Computed values

BaBi₄O₆Cl₂ in I4/mmm by mBEEF -> density of states within about 0.4 eV of the Fermi energy 0.127 states/eV per atom
Pd₃Au₁₂In in P4/mmm, neutral Pd monovacancy (site 1 of 2), 32-atom cell by HSE -> density of states within about 0.4 eV of the Fermi energy 0.239 states/eV per atom
SrY₄Se₅ in R3̄m by GGA-PBEsol -> density of states within about 0.4 eV of the Fermi energy 0.402 states/eV per atom
Ni8Au in I4/mmm, Pd substituting for Ni (next to 2 Au and 10 Ni), 6.25% Pd by r²SCAN -> density of states within about 0.4 eV of the Fermi energy 1.077 states/eV per atom, spin polarization near the Fermi level -72.98 %, net spin magnetisation per cell 11.6 μB, maximum atom-resolved spin moment 0.837 μB
KBaTa₂O₆ in I4/mmm by HSE -> density of states within about 0.4 eV of the Fermi energy 0.154 states/eV per atom
Mg₂Pt₅Sb in Pbam, neutral Mg monovacancy, 32-atom cell by MS-B86bl -> density of states within about 0.4 eV of the Fermi energy 0.319 states/eV per atom
Mo₂P₃ in P6̄m2, neutral P monovacancy (4-fold site), 35-atom cell by GGA-PBEsol -> density of states within about 0.4 eV of the Fermi energy 0.307 states/eV per atom
ZrCuSi₂ in P4/nmm, neutral Zr monovacancy, 32-atom cell by GGA-PBEsol -> density of states within about 0.4 eV of the Fermi energy 0.395 states/eV per atom
Hf₄TaSe₅Te₅ in P3m1 by rVV10 (remark: doubtful: the cell's symmetry or starting geometry may have kept it from a lower structure) -> density of states within about 0.4 eV of the Fermi energy 0.339 states/eV per atom
Pd₃PtNi₆ in Pm by HISS (remark: doubtful: the cells may be in different spin or electronic states, so their differences needn't come from the stated change) -> density of states within about 0.4 eV of the Fermi energy 0.270 states/eV per atom, spin polarization near the Fermi level -19.16 %, maximum atom-resolved spin moment 1.387 μB
ZrIr₂Pt in P4/mmm by HSE -> density of states within about 0.4 eV of the Fermi energy 0.351 states/eV per atom
Hf₅Mo₅Ge₆ in P321, Ge-site Al (next to 2 Ge, 5 Hf and 4 Mo), 1 in 12 by r²SCAN (remark: doubtful: the average over energy may be far from the value at the Fermi level itself, and can even change the other way) -> density of states within about 0.4 eV of the Fermi energy 0.601 states/eV per atom
Nb₂RhAl₃ in P6₃/mmc, neutral Rh on the Al site, 36-atom cell by r²SCAN -> density of states within about 0.4 eV of the Fermi energy 0.620 states/eV per atom
Sn3Si2C in Cm by GGA-PBEsol -> density of states within about 0.4 eV of the Fermi energy 0.398 states/eV per atom
cubic Nb₃Sn by AM05 -> density of states within about 0.4 eV of the Fermi energy 1.188 states/eV per atom
KNa2CrO4 in I-42m by AM05 -> density of states within about 0.4 eV of the Fermi energy 0.338 states/eV per atom, spin polarization near the Fermi level 96.75 %, maximum atom-resolved spin moment 0.875 μB
TiRu₃P₂ in Pmc2₁, neutral Ru on the P site (next to 8 Ru and 1 Ti), 24-atom cell by vdW-DF3-opt1 -> density of states within about 0.4 eV of the Fermi energy 0.559 states/eV per atom
Rh₃CoGa₄ in P4/mmm, neutral Rh monovacancy (14-fold site), 32-atom cell by r²SCAN -> density of states within about 0.4 eV of the Fermi energy 0.323 states/eV per atom, spin polarization near the Fermi level 15.50 %, maximum atom-resolved spin moment 1.097 μB
Ti₂SiMoC₄ in P3m1 by LAK -> density of states within about 0.4 eV of the Fermi energy 0.270 states/eV per atom
Hf₂AsP in R3m, Hf-site Zr (site 2 of 2), 1 in 26 by HSE -> density of states within about 0.4 eV of the Fermi energy 0.135 states/eV per atom
TaW₃S₃Se₅ in P1, W-site Re (next to 1 S and 5 Se), 1 in 6 by MS-B86bl -> density of states within about 0.4 eV of the Fermi energy 0.280 states/eV per atom
Sc₃TaNb₂C₆ in C2/m by r²SCAN+SOC -> density of states within about 0.4 eV of the Fermi energy 0.146 states/eV per atom
NbPdCu₄ in F4̄3m, neutral B at an interstitial site, 24-atom cell by rev-vdW-DF2 -> density of states within about 0.4 eV of the Fermi energy 0.475 states/eV per atom
Ta₂AlC in R3m, neutral H at an interstitial site, 28-atom cell by r²SCAN -> density of states within about 0.4 eV of the Fermi energy 0.296 states/eV per atom